Calculated properties

gaseous Ru(allyl)2(CO)2, name: bis(allyl)dicarbonylruthenium; G0W0@ωB97X-D3(BJ)//ωB97X-D3(BJ) (remark: not checked against measurements); IE of occupied level 1, numbered from the top with degenerate levels merged: 8.4 eV; IE of occupied level 2, numbered from the top with degenerate levels merged: 8.5 eV; IE of occupied level 3, numbered from the top with degenerate levels merged: 8.7 eV; IE of occupied level 4, numbered from the top with degenerate levels merged: 9.2 eV; IE of occupied level 5, numbered from the top with degenerate levels merged: 9.6 eV; IE of occupied level 6, numbered from the top with degenerate levels merged: 10.9 eV
gaseous SiH2Cl2, name: dichlorosilane (DCS); G0W0@ωB97X-D3(BJ)//ωB97X-D3(BJ); IE of occupied level 1, numbered from the top with degenerate levels merged: 11.9 eV; IE of occupied level 2, numbered from the top with degenerate levels merged: 12.2 eV; IE of occupied level 3, numbered from the top with degenerate levels merged: 12.6 eV; IE of occupied level 4, numbered from the top with degenerate levels merged: 14.5 eV; IE of occupied level 5, numbered from the top with degenerate levels merged: 14.5 eV; IE of occupied level 6, numbered from the top with degenerate levels merged: 14.6 eV
gaseous Cu(hfac)2, name: bis(hexafluoroacetylacetonato)copper; G0W0@ωB97X-D3(BJ)//ωB97X-D3(BJ) (remark: not checked against measurements); IE of occupied level 1, numbered from the top with degenerate levels merged: 10.1 eV; IE of occupied level 2, numbered from the top with degenerate levels merged: 10.5 eV; IE of occupied level 3, numbered from the top with degenerate levels merged: 10.5 eV; IE of occupied level 4, numbered from the top with degenerate levels merged: 11.4 eV; IE of occupied level 5, numbered from the top with degenerate levels merged: 11.7 eV; IE of occupied level 6, numbered from the top with degenerate levels merged: 12.0 eV
gaseous Ir(EtCp), name: (ethylcyclopentadienyl)iridium; G0W0@ωB97X-D3(BJ)//ωB97X-D3(BJ) (remark: not checked against measurements); IE of occupied level 1, numbered from the top with degenerate levels merged: 6.3 eV; IE of occupied level 2, numbered from the top with degenerate levels merged: 6.5 eV; IE of occupied level 3, numbered from the top with degenerate levels merged: 7.2 eV; IE of occupied level 4, numbered from the top with degenerate levels merged: 7.5 eV; IE of occupied level 5, numbered from the top with degenerate levels merged: 7.8 eV; IE of occupied level 6, numbered from the top with degenerate levels merged: 8.0 eV
gaseous CrO2(OEt)2, name: diethoxodioxochromium; G0W0@ωB97X-D3(BJ)//ωB97X-D3(BJ) (remark: not checked against measurements); IE of occupied level 1, numbered from the top with degenerate levels merged: 10.6 eV; IE of occupied level 2, numbered from the top with degenerate levels merged: 11.3 eV; IE of occupied level 3, numbered from the top with degenerate levels merged: 11.6 eV; IE of occupied level 4, numbered from the top with degenerate levels merged: 11.7 eV; IE of occupied level 5, numbered from the top with degenerate levels merged: 13.3 eV; IE of occupied level 6, numbered from the top with degenerate levels merged: 13.6 eV
gaseous GaMe2(OPh), name: dimethyl(phenoxo)gallium; G0W0@ωB97X-D3(BJ)//ωB97X-D3(BJ); IE of occupied level 1, numbered from the top with degenerate levels merged: 8.1 eV
gaseous Fe(CO)4(NMe3), name: tetracarbonyl(trimethylamine)iron; G0W0@ωB97X-D3(BJ)//ωB97X-D3(BJ) (remark: not checked against measurements); IE of occupied level 1, numbered from the top with degenerate levels merged: 7.3 eV; IE of occupied level 2, numbered from the top with degenerate levels merged: 8.5 eV; IE of occupied level 3, numbered from the top with degenerate levels merged: 11.1 eV; IE of occupied level 4, numbered from the top with degenerate levels merged: 13.7 eV; IE of occupied level 5, numbered from the top with degenerate levels merged: 14.0 eV; IE of occupied level 6, numbered from the top with degenerate levels merged: 14.1 eV
gaseous ZnH(NEtMe), name: (ethylmethylamido)hydridozinc; G0W0@ωB97X-D3(BJ)//ωB97X-D3(BJ); IE of occupied level 1, numbered from the top with degenerate levels merged: 7.9 eV
gaseous TiMe2, name: dimethyltitanium; G0W0@ωB97X-D3(BJ)//ωB97X-D3(BJ) (remark: not checked against measurements); IE of occupied level 1, numbered from the top with degenerate levels merged: 6.9 eV; IE of occupied level 2, numbered from the top with degenerate levels merged: 7.7 eV; IE of occupied level 3, numbered from the top with degenerate levels merged: 8.8 eV; IE of occupied level 4, numbered from the top with degenerate levels merged: 9.7 eV; IE of occupied level 5, numbered from the top with degenerate levels merged: 9.8 eV; IE of occupied level 6, numbered from the top with degenerate levels merged: 13.3 eV
gaseous GaMe2(OAc), name: (acetato)dimethylgallium; G0W0@ωB97X-D3(BJ)//ωB97X-D3(BJ); IE of occupied level 1, numbered from the top with degenerate levels merged: 10.1 eV
gaseous Sb(NH2)3, name: triamidoantimony; G0W0@ωB97X-D3(BJ)//ωB97X-D3(BJ); IE of occupied level 1, numbered from the top with degenerate levels merged: 8.9 eV
gaseous NbH, name: niobium monohydride; G0W0@ωB97X-D3(BJ)//ωB97X-D3(BJ) (remark: not checked against measurements); IE of occupied level 1, numbered from the top with degenerate levels merged: 7.1 eV; IE of occupied level 2, numbered from the top with degenerate levels merged: 7.5 eV; IE of occupied level 3, numbered from the top with degenerate levels merged: 8.1 eV; IE of occupied level 4, numbered from the top with degenerate levels merged: 9.5 eV; IE of occupied level 5, numbered from the top with degenerate levels merged: 10.0 eV; IE of occupied level 6, numbered from the top with degenerate levels merged: 38.4 eV